DFT results

Calculations on the reaction Si-H + H2O → Si-OH + H2 of one molecule with one Si-H bond in hydrogenated amorphous silicon carbonitride (SiCN:H) with 39% H (modelled as Si36N22C28H54) (at one 1.5 Å bond picked as typical, with the attacked Si bonded to 1 H, 1 N and 2 C, and the leaving H to 1 Si, in the product) with r2SCAN+rVV10 (remark: the glass is a bond-switching model) yield a Bader atomic charge Q of the attacked silicon centre of 2.93 e and a partial charge (Bader) on the molecule's O of -1.44 e.